First-principles data

Calculations on SiGe:B (F-43m, N_B = 8.7×10²⁰ cm⁻³, 3.7% of Si sites) (non-SOC calculation, ordered alloy host at its undoped r2SCAN lattice constants, periodic neutral impurity array) with LAK on r2SCAN geometries (remark: not checked against measurements) yield a number of free holes per dopant of 1.